Simulation summary

1. monoclinic ordered In0.75Al0.25P0.75Sb0.25 (Pm): HSE03 calculated band gap 0.39 eV
2. KAg2BiCl6 (R-3): M06-HF calculated band gap 9.86 eV
3. monoclinic C30H18 (P21/c): PBE0-1/3 calculated band gap 4.47 eV
4. cubic BaMoO3: HISS calculated band gap 0.00 eV
5. cubic Au1 In1 Pd1 Zr1 (F-43m): hybrid DFT (HSE06) calculated band gap 0.00 eV
6. trigonal Cd3 Mg3 S2 Se4 (P3m1), uniaxially strained by -3% along [11-20], zero transverse strain: hybrid DFT (HSE06) calculated band gap 2.21 eV
7. tetragonal Pb2 Sn1 Sr1 Te4 (P4/mmm), +0.75% [110]/[001] shear strain: HSE12 calculated band gap 1.08 eV
8. face-centered cubic Rn, initialized in the R-3m phase: DD-r2SCANH calculated band gap 8.28 eV
9. tetragonal Fe3 Mn2 Ni2 (I4mm), under biaxial strain of -3% in the (110) plane, other dimensions fixed: hybrid DFT (HSE06) calculated band gap 0.00 eV
10. orthorhombic Ba1 Ni1 Pb2 (Cmcm), [100] axis strained uniaxially by -1%: hybrid DFT (HSE06) calculated band gap 0.00 eV
11. tetragonal Ca1 N1 Pb2 Sb1 (P4/mmm): hybrid DFT (HSE06) calculated band gap 0.00 eV
12. C26H16O2 (P21/c), +1% biaxial strain in the (010) plane: HSE06+D3(BJ) (remark: doubtful: the cell isn't fully relaxed) calculated band gap 2.60 eV
13. Ru3Pt (Imm2), +3% shear strain between [100] and [010]: hybrid DFT (HSE06) calculated band gap 0.00 eV
14. trigonal Mg5 S4 Te2 Zn1 (P3m1): hybrid DFT (HSE06) calculated band gap 1.73 eV
15. CrCo (P-6m2): hybrid DFT (HSE06) calculated band gap 0.00 eV
16. triclinic C14H4Br10 (P-1), at 2 gigapascals: DD-RSH-CAM calculated band gap 4.57 eV